Calculated properties

formula & space group & case & theory & remark & substitutional energy [eV] \\
\hline
Y3Zr3TaN8 & R-3m & Hf substituting for Zr, 1 in 12 & SG4 & doubtful: it includes the strain energy of another functional's geometry & -0.2 \\
Sb2 Se6 Sn3 & P-31m, #162 & aluminum atom occupying a tin lattice site (Al_Sn) (site 2 of 2), substituted fraction x = 1/9 & HSE06 hybrid DFT & doubtful: it includes the strain energy of another functional's geometry & -0.4 \\
Ba2 Pd4 Sb3 Sc1 & C222, #21 & strontium atom occupying a barium lattice site (Sr_Ba), substituted fraction x = 1/6 & HSE06 hybrid DFT & - & 0.0 \\
NbWS2Te2 & - & P substituting for S (next to 2 Nb and 1 W) in a sheet, 1 in 12 & HSE06 hybrid DFT & doubtful: the cells may differ in a second way, such as a distortion that only some of them made, so their differences needn't come from the stated change & 1.4 \\
Mn & I-43m, #217 & substitutional cobalt (Co_Mn) (site 1 of 4), substituted fraction x = 1/29 & DFT (PBEsol) & doubtful & 0.4 \\
Ag1 Na1 O1 & Cmme, #67 & magnesium atom occupying a silver lattice site (Mg_Ag), substituted fraction x = 1/8 & DFT (PBEsol) & - & -1.5 \\
Ag8 Ba3 Ga3 & P-1, #2 & lanthanum atom occupying a barium lattice site (La_Ba) (17-fold site), substituted fraction x = 1/6 & PET-OMat-S (machine-learned potential) & - & -0.5 \\
gamma′-Pt3Al & - & gallium atom occupying a platinum lattice site (Ga_Pt), substituted fraction x = 1/24 & r²SCAN+rVV10 & - & -1.0 \\